PdBiSb (space group P213); r2SCAN; interband ε2 (0.5 eV) 66; interband ε2 (0.75 eV) 52; interband ε2 (1 eV) 67; interband ε2 (1.25 eV) 52; interband ε2 (1.5 eV) 42; interband ε2 (2 eV) 31
In$_2$ScLa (space group Fm-3m, No. 225); r2SCAN; interband ε2 (3 eV) 12; interband ε2 (5 eV) 10
CaPd9Sn2 (space group P4/mmm); r2SCAN; interband ε2 (3 eV) 11; interband ε2 (5 eV) 6.3
Bi$_4$GaCa$_2$ (space group I4/mmm, No. 139); r2SCAN+rVV10; interband ε2 (3 eV) 4.0; interband ε2 (5 eV) 6.2
Sc3InN2 (space group P63/mmc); r2SCAN; interband ε2 (3 eV) 6.0; interband ε2 (5 eV) 8.2
Sn$_3$Sc$_2$ (space group Fdd2, No. 43); r2SCAN; interband ε2 (3 eV) 18; interband ε2 (5 eV) 9.5
Zr$_4$GaS$_8$ (space group F-43m, No. 216); r2SCAN; interband ε2 (3 eV) 8.9; interband ε2 (5 eV) 4.5
Sn$_3$RhY (space group I4mm, No. 107); r2SCAN; interband ε2 (3 eV) 16; interband ε2 (5 eV) 8.4
PtSbSe (space group P3m1, No. 156); r2SCAN; interband ε2 (3 eV) 15; interband ε2 (5 eV) 6.2
AuAg$_8$Ca$_3$ (space group R3m, No. 160); r2SCAN; interband ε2 (3 eV) 3.5; interband ε2 (5 eV) 4.0
InTi$_3$N (space group Cmcm, No. 63); r2SCAN; interband ε2 (3 eV) 14; interband ε2 (5 eV) 8.8
PdMoZrHf (space group F-43m, No. 216); r2SCAN; interband ε2 (3 eV) 13; interband ε2 (5 eV) 8.7